DFT results

| Crystal | Symmetry | Case | Theory | Remark | Result | experiment |
|---|---|---|---|---|---|---|
| V6AlSn | No. 200 | - | SevenNet-0 (machine-learned potential) | - | K0 144 GPa | - |
| Au3Bi | I4/mmm | - | r2SCAN | - | cell volume per atom 20.4 Å³/atom | - |
| VNb | No. 25 | - | PBEsol | - | computed band gap 0.00 eV | - |
| Ca2FeRu3Si2P2 | No. 8 | - | PET-OMat-S (machine-learned potential) | - | transverse elastic wave velocity in the polycrystal 3.643 km s⁻¹; Debye temperature from elastic wave velocities 474.9 K | - |
| TiFeO3 | No. 166 | using the TiRuO3 cell parameters | PBEsol | doubtful | average nearest-neighbor distance 2.015 angstrom; mean distance between the iron site and the 6 closest atoms 1.925 angstrom | - |
| SPF3 | Pnma | - | r²SCAN+D3(BJ) | - | crystallographic density Dx 2.198 g cm⁻³; average nearest-neighbor distance 1.652 angstrom; lattice constant a 8.172 angstrom; unit-cell parameter b 7.504 angstrom; c lattice constant 5.914 angstrom; average distance from the P site to its first coordination shell 1.814 angstrom | - |
| ZnIn2Se4 | No. 160 | - | r²SCAN0 | - | computed band gap 1.57 eV | ZnIn2Se4 (thiogallate, I-4): band gap = 1.74 eV (300 K, indirect, optical) |
| SrGe5Te6 | C2/m | - | r2SCAN | - | cell volume per atom 29.2 Å³/atom | - |